DFT results

Crystal	System	Functional	Remark	Result
substitutional nitrogen (N_O) near the interface in an amorphous SiO2-on-InGaZnO4 stack, both layers amorphous	6.5 Å into the amorphous InGaZnO4 from interface 1	TASK	one site in one model; a metastable level in HSE06; the glass itself may hold the carrier; includes a wider rearrangement of the stack; an unsure charge correction; the same calculation in HSE06 missed its lab check	trap energy ET − EV for the +4/+3 transition, with respect to the a-InGaZnO4 valence band 2.19 eV; trap energy ET − EV for the +3/+2 transition, with respect to the a-InGaZnO4 valence band 0.85 eV
N_O with added H near the a-Al2O3/a-InGaZnO4 interface	0.6 Å into the amorphous InGaZnO4 from interface 2	HISS	one site in one model; the passivant doesn't stay bonded at the defect; includes a wider rearrangement of the stack; an unsure charge correction; the same calculation in HSE06 missed its lab check	trap energy ET − EV for the +6/0 transition, with respect to the a-InGaZnO4 valence band 2.06 eV
oxygen interstitial close to the amorphous HfO2/amorphous InGaZnO4 interface	4.5 Å into the amorphous InGaZnO4 from interface 2, bonded to 2 O at charge +2, bonded to 1 In + 2 Zn at charge -2	hybrid DFT (HSE06)	one site in one model; the glass itself may hold the carrier; the defect moves or rebonds away from this site; not converged with the cell's size; its depth differs with its charge; this method missed its lab check	trap energy ET − EV for the 0/-2 transition, with respect to the a-InGaZnO4 valence band 1.77 eV; separation between the amorphous InGaZnO4 conduction-band edge and the 0/-2 trap level, EC − Et 0.85 eV; trap energy ET − EV for the 0/-2 transition, with respect to the a-HfO2 valence band 1.22 eV; separation between the amorphous HfO2 conduction-band edge and the 0/-2 trap level, EC − Et 4.33 eV